DFT results

[PBEsol on HSE06 geometries] α-quartz SiO2, defect pair of substitutional B on the Si site and substitutional N on the O site, charge 0, spin 1, about C1 symmetry, nucleus: O with 1 B at 1.43 Å and 1 Si at 1.61 Å, 2.34 Å from the atom with the most spin (remark: the ground state is unsure; HSE06, which gave the structure, may spread the hole too far): isotropic ¹⁷O hyperfine coupling a = -11.8 MHz, axial ¹⁷O hyperfine coupling b (A∥ = a + 2b) = -11.3 MHz, quadrupole coupling eQVzz/h of ¹⁷O = -5.24 MHz, net spin on the atom (in its Voronoi cell) = 0.146 electrons
[HSE] monoclinic HfO2 (P2_1/c, No. 14), substitutional As on the Hf site, charge 0, spin 1/2, about C1 symmetry, nucleus: O with 3 Hf at 2.09 to 2.20 Å and 1 As at 2.40 Å, 2.4 Å from the atom with the most spin (remark: this charge is never the stable one): isotropic ¹⁷O hyperfine coupling a = -27.7 MHz, axial ¹⁷O hyperfine coupling b (A∥ = a + 2b) = -9.80 MHz, quadrupole coupling eQVzz/h of ¹⁷O = -1.90 MHz, field-gradient asymmetry η = 0.16, net spin on the atom (in its Voronoi cell) = 0.063 electrons, net s spin on the atom (in its PAW sphere) = 0.004 electrons